Simulation summary

| Formula | Symmetry | System | Method | Remark | Result |
|---|---|---|---|---|---|
| HfZrO4 | Pc | Sr on Hf's site next to W on Hf's site, polar orthorhombic phase, Hf and Zr in alternate (001) planes, charge +1, spin 1/2, about C1 symmetry, nucleus: Sr with 8 O at 2.31 to 3.04 Å, part of the defect, 2.32 Å from the atom with the most spin | PBEsol on HSE06 geometries | this charge is never the stable one; the isotropic part lacks core polarization | strontium-87 Fermi-contact hyperfine coupling -14.6 MHz; dipolar hyperfine coupling constant T of ⁸⁷Sr (A∥ = a_iso + 2T) -6.92 MHz |
| freestanding anatase (I41/amd) TiO2 (101) slab with 6 cation layers | - | (2×1) surface supercell, unpassivated, 2 Sm_Ti + 1 V_O per 39 Å², dopants in the top cation layer | one-shot HSE06 on r²SCAN+rVV10 orbitals and geometries | not checked against measurements | solution energy (taking up bixbyite Sm2O3 and giving off rutile TiO2) 0.672 eV per Sm |
| amorphous In-Zn-O with In:Zn = 5:1 | - | O atom (bonded to 4 In; 2.47 Å from the defect) at interstitial H (charge -1; as H on metal; nearest metals In at 1.8 Å, In at 1.9 Å, In at 2.1 Å, Zn at 3.1 Å and In at 3.4 Å) | r2SCAN | not checked against measurements; a learned potential made the glass; the structure isn't a minimum in HSE06; usually not the lowest form at this charge; without the cell's charged background, about 0.2 eV higher per unit of positive charge; with the core hole its sign may differ | initial-state O 1s core-level binding energy shift relative to the O average in the defect-free film -0.35 eV; initial-state oxygen 1s core-electron binding energy minus that of the same atom without the defect -0.32 eV |
| near-interface V_O–H defect in the o-Hf0.5Zr0.5O2(100)/a-SiO2 stack | - | in the amorphous SiO2, 1.9 Å away from interface 1 | HSE06 | one site in one model; the defect moves or rebonds away from this site; a nearby site is lower; a lower state of another sort isn't counted; the passivant doesn't stay bonded at the defect; not checked against measurements | binding energy (positive if bound) relative to a free H atom (Fermi level at the VBM of orthorhombic Hf0.5Zr0.5O2) 4.84 eV |
| rock salt magnesium monoxide | - | nearest-neighbor Ti_Mg–B_Mg pair, charge 0, spin 3/2, about C1 symmetry, nucleus: Ti with 6 O at 2.08 to 2.26 Å, part of the defect and with the most spin | r²SCAN on HSE06 geometries | transition-metal guests' couplings missed their lab check; a state with opposed spins is lower; the ground state is unsure; much of the isotropic part may be the PAW potential's error; the orbital term is left out, and may be large; in a test radical the isotropic part was over 25% off the all-electron value | ⁴⁷Ti Fermi contact term a_iso 15.5 MHz |
| hafnon (hafnium(IV) silicate) | - | nearest-neighbor H_i–Ti_Hf pair, charge 0, C1 symmetry, local vibrational mode: the 2nd highest of 3, in a phonon gap | PBEsol at r²SCAN's lattice | its lab check passed, but had no case like this | harm. freq. 785 cm-1 |
| 4H-SiC | P63mc | F on C's site next to Si on C's site, 4H polytype, charge 0, C1 symmetry | r2SCAN | - | d(F–Si) at the defect 1.628 angstrom; total spin magnetic moment 1 Bohr magnetons |
| (001)-oriented polar orthorhombic Hf0.5Zr0.5O2 (space group Pca2_1) between short-circuited (111)-oriented copper electrodes | - | 8 cation layers, ordered cation arrangement, fcc copper pseudomorphic to the film, single ferroelectric domain, abrupt junctions, P relative to centrosymmetric cubic fluorite | r²SCAN+rVV10 | this method missed its lab check; includes any change in the interface's bonding | ferroelectric modulation of the electron barrier height (polarisation away from minus towards the electrode) -0.86 eV; screening length λ_eff -0.059 angstrom |
| indium monophosphide | F-43m | ordered alloy with As substituting for 1 of 8 P atoms, neutral In8P7As supercell, space group F-43m | RPBE | - | average lattice parameter a referred to the host unit cell 6.046 angstrom |
| periodic anatase TiO2/SnO2 (001) heterostructure | - | 5/1 periodicity in cation planes, stress-free I-4m2 structure, ideal anatase frame with a ≤ b | PBEsol on r²SCAN+rVV10 geometries | not checked against measurements | average BEC of O along a -3.05 e; site-averaged b-axis Born effective charge of oxygen -3.05 e; site-averaged BEC of O along c -2.69 e |
| amorphous Ga-Zn oxide (Ga:Zn = 1:2) | - | O atom (neighbours Ga at 1.83 Å (which has 4 O), Ga at 1.99 Å (5 O), Zn at 2.05 Å (4 O), Zn at 2.43 Å (5 O)), defect-free, quenched sample 6, 1 eV broadening, energy scale calibrated to ZnO's measured peak | r²SCAN with a full core hole | not checked against measurements; a learned potential made the glass | X-ray absorption cross-section σ at O K-edge peak 1 of 2 1.06 Mb; O K-edge XANES peak height (absolute cross section, 2nd of 2 peaks) 0.59 Mb |
| non-crystalline In–Ga–Zn oxide with [In]:[Ga]:[Zn] = 1:4:1 | - | Ga atom (bonded to 4 O at 1.82 to 1.87 Å) (the higher in coupling of 2 such), defect-free, melt-quenched sample 8 | r²SCAN with semicore states | such values missed their lab check; a learned potential made the glass | C_Q (e²qQ/h) of ⁷¹Ga 14.0 MHz |
| (001)-oriented polar orthorhombic Hf0.5Zr0.5O2 (space group Pca2_1) between short-circuited (110)-oriented molybdenum electrodes | - | 8 cation layers thick, ordered alloy, bcc Mo strained to match the film, abrupt interfaces, single domain, polarization relative to cubic fluorite, 1/2 extra O per outermost cation at the top interface, P pointing toward that interface | RPBE on r²SCAN+rVV10 geometries | not checked against measurements | internal electric field along the film normal (positive along the polarization) 0.0 MV/cm |
| amorphous In-Zn-O with In:Zn = 1:1 | - | O atom (bonded to 1 In and 2 Zn; 3.43 Å from the defect) at an O vacancy (charge +2; the missing O was bonded to 1 In and 3 Zn; nearest metals In at 1.9 Å, Zn at 2.2 Å, Zn at 2.6 Å, Zn at 3.0 Å and Zn at 3.3 Å) | r2SCAN | not checked against measurements; a learned potential made the glass; includes a lasting rearrangement of the glass; without the cell's charged background, about 0.2 eV higher per unit of positive charge; with the core hole its sign may differ | initial-state O 1s core-level binding energy shift relative to the O average in the defect-free film -0.38 eV; initial-state oxygen 1s core-electron binding energy minus that of the same atom without the defect 0.09 eV |
| alpha-Al2O3 | R-3c | N on O's site next to Si on Al's site, charge -1, spin 1/2, about C1 symmetry, nucleus: N with 1 Si at 1.68 Å and 3 Al at 1.85 to 1.96 Å, part of the defect, 1.68 Å from the atom with the most spin | PBEsol on HSE06 geometries | this charge is never the stable one | ¹⁴N isotropic hyperfine coupling constant 22.1 MHz; nitrogen-14 anisotropic hyperfine parameter (A∥ − a)/2 2.25 MHz; ¹⁴N quadrupole coupling constant e²qQ/h 0.95 MHz; Voronoi atomic spin population ρ 0.042 electrons |
| hydroxylated monoclinic ZrO2(-111), with 4.5 bridging OH per nm² | - | C atom (bonded to 2 H, C and Zn, and to Zr of the surface) of intact adsorbed ZnEt2, coverage 0.75 per nm² | PBEsol ΔSCF on r²SCAN+rVV10 geometries | its lab check passed, but had no case like this; a bond of the surface opens | C 1s binding energy (referenced to the vacuum level of the adsorbate-free surface, calibrated to one measured line) 288.38 eV |